DFT results

SOGGA gives Mo4InAlC2 in P-6m2 a formation energy per atom of -0.15 eV/atom.